Calculated properties

Q: What does r²SCAN, of the electrons alone, at long wavelengths give for rhombohedral PaLiN₂ (space group R3̄m, No. 166)?
A: The refraction index is 2.860 and the optical anisotropy Δn is 0.465.

Q: What does r2SCAN give for cubic PtMgLi₂ (space group F4̄3m, No. 216)?
A: The ρ_ph(300 K) along the best-conducting direction (r2SCAN) is 11.48 μΩ·cm, the ρ_max/ρ_min over crystal directions in r2SCAN is 1, the electrical resistivity due to phonon scattering at 77 K, calculated with Ziman's formula and the r2SCAN functional is 2.02 μΩ·cm, the r2SCAN phonon-limited TCR at 300 K is 0.37 % per K, the Drude momentum relaxation time at T = 300 K calculated with r²SCAN is 11.5 fs and the ħω_p (r²SCAN) is 6.08 eV.

Q: What does r²SCAN+rVV10 give for trigonal Mg₂Bi₂Te₅ (space group P3̄m1, No. 164)?
A: The ρ is 6.55 g/cm³, the decomposition energy ΔE_d (compound minus competing phases) is 18 meV/atom and the cohesive energy (E_coh) is 2.95 eV per atom.

Task: estimate the PBE result for Ba2Au3Zn (space group P-6m2).
Answer: ρ 8.87 g/cm³, decomposition energy ΔE_d (compound minus competing phases) -4 meV/atom, cohesive energy (E_coh) 2.99 eV per atom and N(E_F) 0.65 per eV per atom

Q: What does HSE06 give for orthorhombic Ag₂Na₄Se₃ (space group Imm2, No. 44)?
A: The ΔH_f is -0.87 eV per atom.

Task: estimate the r²SCAN+rVV10 result for tetragonal KBr₂Cl (space group P4/mmm, No. 123).
Answer: volume 37.9 Å³ per atom

Task: estimate the PBEsol result for A15 AlMo₃ (space group Pm3̄n, No. 223).
Answer: electron–phonon coupling constant times mean square phonon energy 206 meV² and Allen–Dynes logarithmic average frequency 24.8 meV

Task: estimate the r2SCAN result for orthorhombic PdLi₂H₃ (space group Cmcm, No. 63).
Answer: ΔH_f -0.40 eV per atom